First-principles data

With WC, we obtain for La2PtAu (R-3m) (remark: without LO-TO splitting) a highest zone-center phonon of 142 cm⁻¹.
Calculations on hexagonal Lu (P6_3/mmc) ((11-20) in-plane biaxial strain of +2%) with DFT-r2SCAN (remark: without LO-TO splitting) yield a highest zone-center phonon of 119 cm⁻¹.